Computed values

orthorhombic intermetallic MgLa₂Co₂ in Cmmm, spins ferromagnetic by PBEsol -> formation energy -0.06 eV/atom
rhombohedral strontium molybdenum tungsten oxide Sr₆MoW₃O₁₈ in R3 by HSE06 -> theoretical band gap 4.60 eV